First-principles data

hydroxylated monoclinic HfO2(-111), with 2.3 terminal OH and 2.3 bridging OH per nm², reaction O-H* + Hf(NMe2)4 → O-Hf(NMe2)3* + HNMe2 (first ligand exchange), 1.31 nm² cell by ωB97M-V//r2SCAN+rVV10 (remark: not checked against measurements; includes a rearrangement after desorption) → desorption energy E_des (gaseous product) -0.07 eV
β-phase Si3N4(0001) with surface group densities of 6.0 nm⁻² (NH2) and 6.0 nm⁻² (NH), reaction N-H* + Ta(NtBu)(NEt2)3 → N-Ta(NtBu)(NEt2)2* + HNEt2 (first ligand exchange), in-plane supercell area 1.50 nm² by ωB97M-V//r2SCAN+rVV10 (remark: not checked against measurements; includes a rearrangement after desorption) → desorption energy E_des (gaseous product) -0.32 eV
bare rutile TiO2(110), etch step *OH + *OH → *O + H2O(g) (H2O forming from OH and a neighbouring OH; once the site has reacted with 2 HF), 1.15 nm² cell by r2SCAN+rVV10 (remark: not checked against measurements; a better way to the gas may need less; sensitive to the slab's thickness) → desorption energy of the product molecule 1.70 eV
Ge(100)-(2×1), with one Cl on each dimer atom, etch step (*Ge)GeCl3 + Cl(g) → *Ge• + GeCl4(g) (Cl• breaking the last Ge-Ge back bond; once the site has reacted with 2 Cl2), 1.28 nm² cell by HSE06-D3(BJ)//r2SCAN+rVV10 (remark: not checked against measurements; includes the strain of a crowded layer) → desorption energy of the product molecule 0.43 eV
Cl-passivated Si(001)-(2×1) with rebonded SB step edges, reaction H2(g) + Cl* → H* + HCl(g) (exchange with a surface group; the two bonds swap partners) at a surface Si atom that is rebonded to a step, in-plane supercell area 4.73 nm² by HSE06-D3(BJ)//r2SCAN+rVV10 (remark: not checked against measurements; includes a rearrangement after desorption) → desorption energy E_des (gaseous product) -0.04 eV
H-terminated Si(001)-(2×1) except at the reaction site, reaction BH2* + H* → BH* + H2(g) (elimination from an adsorbed fragment; the group's H leaves with the other site's H) at the two atoms of one dimer (Ge-BH2 and Ge-H), in-plane supercell area 2.36 nm² by ωB97M-V//r2SCAN+rVV10 (remark: not checked against measurements; other bonds change too; the surface rearranged as it relaxed) → desorption energy E_des (gaseous product) 0.03 eV
OH-terminated amorphous SiO2 (4.1 OH nm⁻²), etch step (*O)SiF3 + H2(g) → *OH + SiHF3(g) (H2 breaking the last Si-O back bond; once the site has reacted with 2 HF), surface Si with pre-reaction bonds to F of 1.56, 1.57 and 1.57 Å and to O of 1.60 Å, of which the 1.60 Å one breaks, lateral cell area 1.45 nm² by HSE06-D3(BJ)//r2SCAN+rVV10 with a ωB97M-V cluster correction (remark: not checked against measurements; a better way to the gas may need less; one patch of a glass that a learned potential made; one site of one small amorphous model; the surface is metastable, as it has a lower form) → desorption energy E_des of the volatile product 0.46 eV
fluorinated monoclinic ZrO2(-111) surface at a F coverage of 18.0 nm⁻², ligand transfer F* + SiCl4 → Cl* + SiFCl3, which hands Cl to a top Zr atom (originally bonded to 5 F and 3 O), 1.33 nm² slab cell by ωB97M-V//r2SCAN+rVV10 (remark: not checked against measurements; includes a rearrangement after desorption; the starting site has a lower form; the surface is metastable, as it has a lower form) → desorption energy of the product molecule 0.04 eV
unpassivated GaN(10-10) surface, etch step *NH2 + *NH → *N + NH3(g) (NH3 forming from NH2 and a neighbouring NH; once the site has reacted with 3 HF), A_cell = 0.99 nm² by RPBE//r2SCAN+rVV10 (remark: not checked against measurements; a better way to the gas may need less) → desorption energy E_des of the volatile product 0.92 eV
Cl-passivated Si0.75Ge0.25(001)-(2×1) strained to the Si lattice constant (−1.0%), reaction SiH4(g) + Cl* → H* + SiH3Cl(g) (exchange with a surface group; the two bonds swap partners) at a surface Si atom, in-plane supercell area 2.36 nm² by RPBE//r2SCAN+rVV10 (remark: not checked against measurements; includes a rearrangement after desorption; one random arrangement of the alloy) → desorption energy E_des (gaseous product) -1.02 eV
F-terminated wurtzite ZnO(10-10) with 11.9 F/nm², ligand transfer F* + HCl → Cl* + HF, which hands Cl to a top Zn atom (originally bonded to 4 F and 1 O), 1.34 nm² slab cell by ωB97M-V//r2SCAN+rVV10 (remark: not checked against measurements; includes a rearrangement after desorption; the surface is metastable, as it has a lower form) → desorption energy of the product molecule -0.08 eV
otherwise clean Ge(001)-(2×1) with the first atom dimerised to one C atom, reaction H* + H* → H2(g) (recombinative desorption) at neighbouring atoms of two dimers in one row (Ge-H and Ge-H), in-plane supercell area 2.56 nm² by HSE06-D3(BJ)//r2SCAN+rVV10 (remark: not checked against measurements; a structure isn't fully relaxed; includes a rearrangement after desorption; its electronic state is in doubt) → desorption energy E_des (gaseous product) -0.43 eV
InP(100)-(2×2), ending in P dimers with one H each, etch step *In + *PH2 + HF(g) → *In-F + PH3(g) (HF turning PH2 into PH3; once the site has reacted with 1 HF), 1.39 nm² slab cell by RPBE//r2SCAN+rVV10 (remark: not checked against measurements; a better way to the gas may need less; the product is barely a minimum) → desorption energy of the product molecule 1.21 eV
Ru(0001) with 6.0 Cl/nm² on the terrace, etch step *RuCl2 + *Cl → RuCl3(g) (the Ru is an adatom, and takes Cl from the terrace), 1.01 nm² slab cell by rev-vdW-DF2//r2SCAN+rVV10 (remark: not checked against measurements; the open-shell product is less sure; the product is barely a minimum) → desorption energy of the product molecule 4.35 eV
hydroxylated hexagonal La2O3(0001), with 10.0 OH per nm², reaction O-Hf(C5H5)(NMe2)2* + H2O → O-Hf(C5H5)(NMe2)(OH)* + HNMe2 (co-reactant's ligand exchange; following O-H* + HfCp(NMe2)3 → O-Hf(C5H5)(NMe2)2* + HNMe2; the grafted Hf is bonded to one O and one OH of the surface), 1.20 nm² cell by HSE06-D3(BJ)//r2SCAN+rVV10 (remark: not checked against measurements; includes a rearrangement after desorption; other bonds change too) → desorption energy E_des (gaseous product) -0.78 eV
Mo(110) with 5.4 Cl/nm² on the terrace, etch step *MoO2Cl + *Cl → MoO2Cl2(g) (the Mo is an adatom, and takes Cl from the terrace), 1.12 nm² slab cell by rev-vdW-DF2//r2SCAN+rVV10 (remark: not checked against measurements) → desorption energy of the product molecule 4.41 eV
Pt(111) with 8.4 F/nm² on the terrace, etch step *PtF4 + *F → PtF5(g) (the Pt is an adatom, and takes F from the terrace), 1.07 nm² slab cell by rev-vdW-DF2//r2SCAN+rVV10 (remark: not checked against measurements; the open-shell product is less sure) → E_des of the product from its lowest-energy adsorbed state found 2.65 eV
Al(111) with 3.6 I/nm² on the terrace, etch step *AlI + *I → AlI2(g) (the Al is an adatom, and takes I from the terrace), 1.10 nm² slab cell by RPBE//r2SCAN+rVV10 (remark: not checked against measurements; other bonds change too; the open-shell product is less sure) → desorption energy of the product molecule 1.42 eV
hydroxylated β-Ga2O3(010), with 5.8 terminal OH and 5.8 bridging OH per nm², reaction O-H* + Sn(tBu)(NMe2)3 → O-Sn(tBu)(NMe2)2* + HNMe2 (first ligand exchange), 1.37 nm² cell by ωB97M-V//r2SCAN+rVV10 (remark: not checked against measurements; includes a rearrangement after desorption; other bonds change too) → desorption energy E_des (gaseous product) 0.06 eV
LaF3(0001), ligand transfer F* + SiCl(CH3)3 → Cl* + SiF(CH3)3, which hands Cl to a top La atom (originally bonded to 9 F), 1.33 nm² cell by ωB97M-V//r2SCAN+rVV10 (remark: not checked against measurements; includes a rearrangement after desorption) → desorption energy of the product molecule -0.29 eV
otherwise H-terminated GaN(0001) with one Sc atom substituted at the nearest equivalent top-layer site not bonded to the reaction site, reaction NH3(g) + CH3* → NH2* + CH4(g) (exchange with a surface group; the molecule's H atom bonds to the surface group's C atom, and the rest of the molecule stays on the surface) at a surface Ga atom, H adatoms at 0.75 per surface atom, one of them on an adjacent Ga, 1.05 nm² cell by r2SCAN+rVV10 (remark: not checked against measurements; includes a rearrangement after desorption; the surface rearranged as it relaxed) → desorption energy E_des (gaseous product) -0.12 eV
Au(111) with 0.9 Br/nm² on the terrace, etch step *Au + *Br → AuBr(g) (the Au is an adatom, and takes Br from the terrace), 1.16 nm² slab cell by r2SCAN+rVV10 (remark: not checked against measurements) → desorption energy of the product molecule 2.84 eV